Calculated properties

Q: What does r²SCAN give for a threefold-coordinated Si atom bonded to two Si and one O near the interface in HfO2 on Si(001) with a nitrided SiO2 interlayer (0.4 Å into the Si from interface 4, the lower (001) face of Si against SiO2, total charge 0, reaction: Si• + H2 → Si-H + H) (remark: one path at one site in one model; the same calculation in HSE06 missed its lab check)?
A: The ΔE_rxn (separated reactants → separated products) is 1.01 eV.